Calculated properties

anatase polymorph of TiO2 doped substitutionally with 1 Sc (for Ti) and interstitially with 1 Li per 16 formula units, lowest-energy atomic arrangement found, Pmm2 after optimization at zero stress by r²SCAN+rVV10 (remark: not checked against measurements) → average length of the bonds to scandium 2.056 angstrom, d_min of Sc bonds 2.024 angstrom, effective CN of Sc atoms 5.8, maximum Sc displacement from the ideal position 0.01 angstrom, average length of the bonds to titanium 1.948 angstrom, d_min of Ti bonds 1.883 angstrom